DFT results

Q: What does rev-vdW-DF2 give for dissociation of adsorbed SiH3OC(CH3)(CHC(CH3)(O)) into acac* and SiH3* on Ru(10-15) (acac: acetylacetonate) (remark: this method missed its lab check; it probably has a faster way to split; only an estimate, as no saddle converged; a reactant or product has no intact minimum)?
A: The TS energy vs. gas-phase reactant is -2.06 eV.

Q: What does r2SCAN+rVV10//rev-vdW-DF2 give for the surface reaction Al(CH3CH(CH2)CH3)I2(ads) → Al(CH3CH(CH2)CH3)I(ads) + I(ads) on aluminum-terminated Al3Ti(110) (remark: the same calculation in rev-vdW-DF2 missed its lab check)?
A: The TS energy vs. gas-phase reactant is -2.15 eV.

Q: What does optB88-vdW//rev-vdW-DF2 give for SiH4(ads) → SiH3(ads) + H(ads) on MoSi2(112) (tetragonal, Si termination, O precoverage 7.3 nm⁻²) (cell cross-section 1.24 nm^2) (remark: the same calculation in rev-vdW-DF2 missed its lab check on clean surfaces' barriers; the layer has a lower arrangement that the search missed; the surface itself rearranges; counts from the reactant's rearranged layer; may include a further rebuilding of the surface)?
A: The TS energy vs. gas-phase reactant is 0.34 eV.

Q: What does rev-vdW-DF2 give for the bond scission of adsorbed CH3NH2 that gives CH3* and NH2* on the Si-terminated (10-12) surface of NbSi2 (remark: this method missed its lab check)?
A: The TS energy vs. gas-phase reactant is 0.61 eV.

Q: What does rev-vdW-DF2 give for the dissociation of adsorbed BH3 into adsorbed BH2 and H on Cl-precovered Mo(110) (8.9 Cl atoms per nm²) (cell cross-section 1.12 nm^2) (remark: this method missed its lab check on clean surfaces' barriers; any barrier to entering the layer is left out)?
A: The TS energy vs. gas-phase reactant is -0.90 eV.

Task: estimate the RPBE//rev-vdW-DF2 result for the reaction TiBr4* → TiBr3* + Br* on Si-terminated C49-TiSi2(021) (axes a < c < b) (remark: DFT didn't follow the whole path).
Answer: TS energy vs. gas-phase reactant 0.56 eV

Task: estimate the optB88-vdW//rev-vdW-DF2 result for the bond-breaking step HCOOH* → COOH* + hydrogen adatom on rhodium (111) with a preadsorbed CO density of 6.0 nm⁻² (cell cross-section 1.01 nm^2) (remark: the same calculation in rev-vdW-DF2 missed its lab check on clean surfaces' barriers; any barrier to entering the layer is left out).
Answer: TS energy vs. gas-phase reactant -0.44 eV

Q: What does RPBE//rev-vdW-DF2 give for the reaction BH2OCH(CH2N(CH3)2)(CH3)* → BHOCH(CH2N(CH3)2)(CH3)* + H* on Cu(111)?
A: The TS energy vs. gas-phase reactant is 1.20 eV.

Task: estimate the optB88-vdW//rev-vdW-DF2 result for the elementary step *SiI3OC(CH3)(CHC(CH3)(O)) → *acac + *SiI3 over PtSi(011) (Si-terminated, cell with b < a < c) (acac: acetylacetonate) (remark: the same calculation in rev-vdW-DF2 missed its lab check; only an estimate, as no saddle converged).
Answer: TS energy vs. gas-phase reactant -1.75 eV

Task: estimate the r2SCAN+rVV10//rev-vdW-DF2 result for the reaction H2O* → OH* + H* on Si-terminated CoSi2(111) precovered with 5.4 SiCl per nm² (cell cross-section 1.12 nm^2) (remark: the same calculation in rev-vdW-DF2 missed its lab check on clean surfaces' barriers; any barrier to entering the layer is left out).
Answer: TS energy vs. gas-phase reactant -0.17 eV

Q: What does optB88-vdW//rev-vdW-DF2 give for the reaction Si3H8* → SiH3SiHSiH3* + H* on Ni/Si-terminated NiSi(010) (axes b < a < c) (remark: the same calculation in rev-vdW-DF2 missed its lab check; further bonds break past the saddle)?
A: The TS energy vs. gas-phase reactant is -1.32 eV.

Q: What does RPBE//rev-vdW-DF2 give for *SiCl2F2 → *SiClF2 + *Cl on Mo3Si(110) (Si-terminated) (remark: DFT didn't follow the whole path)?
A: The TS energy vs. gas-phase reactant is 0.86 eV.

Task: estimate the RPBE//rev-vdW-DF2 result for the bond scission of adsorbed CH4 that gives CH3* and H* on platinum (111).
Answer: TS energy vs. gas-phase reactant 1.09 eV

Q: What does RPBE//rev-vdW-DF2 give for dissociation of adsorbed N2 into 2 adsorbed N atoms on Al/Sc-terminated Al3Sc(111)?
A: The TS energy vs. gas-phase reactant is 0.78 eV.

Task: estimate the RPBE//rev-vdW-DF2 result for *CH3CH(CH3)CH(CH3)CH3 → *CH3CH(CH3)C(CH3)CH3 + *H on RuAl(100) (Al-terminated).
Answer: TS energy vs. gas-phase reactant 2.33 eV

Task: estimate the optB88-vdW//rev-vdW-DF2 result for the bond scission of adsorbed SiH2F2 that gives SiH2F* and F* on iridium (111) (remark: the same calculation in rev-vdW-DF2 missed its lab check; it probably has a faster way to split; only an estimate, as no saddle converged; a reactant or product has no intact minimum).
Answer: TS energy vs. gas-phase reactant -0.19 eV

Task: estimate the RPBE//rev-vdW-DF2 result for the reaction Ru(chd)(CO)3* → Ru(CO)3* + chd* on Ru/Si-terminated CsCl-type RuSi(110) (chd: 1,3-cyclohexadiene) (remark: the path may rise further; only an estimate, as no saddle converged).
Answer: TS energy vs. gas-phase reactant 0.95 eV

Q: What does rev-vdW-DF2 give for the conversion of the SiCl3OC(CH3)(CHC(CH3)(O)) adsorbate to acetylacetonate and SiCl3 adspecies at the Si-terminated (011) surface of the MnP-type phase of RhSi (unit cell with b < a < c) (acac: acetylacetonate) (remark: this method missed its lab check)?
A: The TS energy vs. gas-phase reactant is -0.49 eV.

Q: What does rev-vdW-DF2 give for the reaction Cu(iPr-amd)* → Cu* + iPr-amd* on Al-terminated θ-CuAl2(001) precovered with 21.9 Cu per nm² (1.83 nm² cell, iPr-amd: N,N'-diisopropylacetamidinate) (remark: this method missed its lab check on clean surfaces' barriers; the saddle has no imaginary mode on a rigid slab; the surface itself rearranges; counts from the reactant's rearranged layer; the layer is metastable)?
A: The TS energy vs. gas-phase reactant is -4.22 eV and the TS energy shift, covered minus clean surface, gas-referenced is -0.52 eV.

Q: What does optB88-vdW//rev-vdW-DF2 give for *SiI3N(C(CH3)(NCH3))(CH3) → *Me-amd + *SiI3 on NiSi2(111) (Si-term.) (Me-amd: N,N'-dimethylacetamidinate) (remark: the same calculation in rev-vdW-DF2 missed its lab check; only an estimate, as no saddle converged; the top lies below the separated reactants or products)?
A: The TS energy vs. gas-phase reactant is -0.89 eV.

Q: What does RPBE//rev-vdW-DF2 give for W(CO)6* dissociation into W(CO)5* and CO* on W(110) (remark: the path may rise further; only an estimate, as no saddle converged)?
A: The TS energy vs. gas-phase reactant is 1.35 eV.

Task: estimate the RPBE//rev-vdW-DF2 result for the reaction CH3CHCHC(CH3)O* → CH3CCHC(CH3)O* + H* on Al/Ni-terminated NiAl(110).
Answer: TS energy vs. gas-phase reactant 1.12 eV

Task: estimate the optB88-vdW//rev-vdW-DF2 result for SiBrI3* → SiBrI2* + I* on the Si-terminated tetragonal WSi2(112) surface (remark: the same calculation in rev-vdW-DF2 missed its lab check).
Answer: TS energy vs. gas-phase reactant -2.17 eV

Task: estimate the rev-vdW-DF2 result for the reaction Co(iPr-amd)2* → Co(iPr-amd)* + iPr-amd* on Al/Co-terminated CoAl(110) (iPr-amd: N,N'-diisopropylacetamidinate) (remark: this method missed its lab check; the saddle has no imaginary mode on a rigid slab; the program warned about an electronic state; DFT didn't follow the whole path).
Answer: TS energy vs. gas-phase reactant -2.13 eV